DFT results

Compound & Case & Method & Remark & out-of-plane strain at the film centre with respect to bulk constrained to the same in-plane lattice [%] \\
\hline
wurtzite Al$_{0.67}$Sc$_{0.33}$N(0001) film sandwiched between Ti-terminated TiN(111) electrodes under short-circuit conditions & 8 cation planes thick, ordered alloy with zigzag chains of the rarer cation, rock-salt TiN strained to fit the film, single domain, with Y in place of all the outermost cations at its top interface, polarized away from the top interface & r2SCAN+rVV10 & not checked against measurements; the electrode is strained by up to 5.6% & 1.2 \\